DFT results

Within RPBE, Si-for-Ti substitution at the (131) twin boundary of C54-TiSi2 (1.37 solute atoms per nm², with a the shortest axis and c the longest) (remark: not checked against measurements) is found to have a segregation energy from the same sort of site in bulk TiSi2 (negative if bound) at the most stable site of -1.17 eV.